Q: What does ωB97M-V//ωB97X-D3(BJ) give for the gas-phase reaction GeCl(OH)2⁻ → Ge(OH)2⁻ + Cl (remark: not checked against measurements)?
A: The E_diss at 0 K is 4.88 eV.

Task: estimate the ωB97M-V//ωB97X-D3(BJ) result for the gas-phase dissociation ReOF2⁻ → ReF2⁻ + O (remark: not checked against measurements; a ground state's spin is unsure).
Answer: E_diss at 0 K 6.35 eV

Task: estimate the ωB97M-V//ωB97X-D3(BJ) result for the gas-phase dissociation AlMe2(OSiMe3)⁻ → AlMe2⁻ + OSiMe3 (remark: not checked against measurements; the ion is at best metastable).
Answer: E_diss at 0 K 4.90 eV

Task: estimate the ωB97M-V//ωB97X-D3(BJ) result for the gas-phase dissociation In(OiPr)2⁺ → In(OiPr) + OiPr⁺ (rearranged) (remark: not checked against measurements; the ion is at best metastable).
Answer: E_diss at 0 K -0.09 eV

Q: What does ωB97M-V//ωB97X-D3(BJ) give for the gas-phase dissociation Te(vinyl)⁻ → Te + C2H3⁻ (remark: not checked against measurements)?
A: The E_diss at 0 K is 3.84 eV.

Q: What does ωB97M-V//ωB97X-D3(BJ) give for the gas-phase dissociation HfF3(NMe2)⁺ → HfF2(NMe2) + F⁺ (remark: not checked against measurements; a structure keeps a stray imaginary mode)?
A: The E_diss at 0 K is 15.80 eV.

Q: What does ωB97M-V//ωB97X-D3(BJ) give for Si(SiH3)2⁺ → Si(SiH3)⁺ + SiH3 (gas phase) (remark: not checked against measurements)?
A: The E_diss at 0 K is 2.38 eV.

Q: What does ωB97M-V//ωB97X-D3(BJ) give for the gas-phase dissociation HfCp(OMe)2⁺ → HfCp(OMe)⁺ + OCH3 (remark: not checked against measurements)?
A: The E_diss at 0 K is 5.28 eV.

Q: What does ωB97M-V//ωB97X-D3(BJ) give for the gas-phase dissociation Hf(OMe)4(PH3)⁺ (rearranged) → Hf(OMe)3(PH3) + OCH3⁺ (rearranged) (remark: not checked against measurements)?
A: The E_diss at 0 K is 4.59 eV.

Task: estimate the ωB97M-V//ωB97X-D3(BJ) result for the gas-phase dissociation Ta(SiMe3)F4⁻ → Ta(SiMe3)F3 + F⁻ (remark: not checked against measurements).
Answer: E_diss at 0 K 4.00 eV

Q: What does ωB97M-V//ωB97X-D3(BJ) give for gas-phase bond cleavage in BeCl2⁻ yielding BeCl + Cl⁻ (remark: not checked against measurements)?
A: The E_diss at 0 K is 2.25 eV.

Q: What does ωB97M-V//ωB97X-D3(BJ) give for gas-phase bond cleavage in FeS2⁻ yielding FeS + S⁻ (remark: not checked against measurements; unsure, as CCSD(T) disagrees)?
A: The E_diss at 0 K is 4.16 eV.

Task: estimate the ωB97M-V//ωB97X-D3(BJ) result for the unimolecular decomposition of the free POI2 cation to I + POI⁺ (remark: not checked against measurements).
Answer: E_diss at 0 K 1.79 eV

Q: What does ωB97M-V//ωB97X-D3(BJ) give for the gas-phase reaction SiHFBr2⁻ → SiHFBr⁻ + Br (remark: not checked against measurements)?
A: The E_diss at 0 K is 2.40 eV.

Q: What does ωB97M-V//ωB97X-D3(BJ) give for the gas-phase reaction NiCl2⁻ → NiCl⁻ + Cl (remark: not checked against measurements; a ground state's spin is unsure)?
A: The E_diss at 0 K is 5.35 eV.

Task: estimate the ωB97M-V//ωB97X-D3(BJ) result for (CF3)2CO⁺ → CF3CO⁺ + CF3 (gas phase) (parent molecule: hexafluoroacetone) (remark: not checked against measurements).
Answer: E_diss at 0 K 0.87 eV